We ran r2SCAN+rVV10 on Ba3PbTe4 (space group Pmmm) and found that its density is 5.72 g/cm³ and its cohesive energy is 4.15 eV/atom.
We ran r2SCAN on NbSn (space group P6_3/mmc) and found that its density is 7.61 g/cm³, its energy above competing phases is 415 meV/atom, its cohesive energy is 4.60 eV/atom and its states at Fermi level is 0.72 per eV per atom.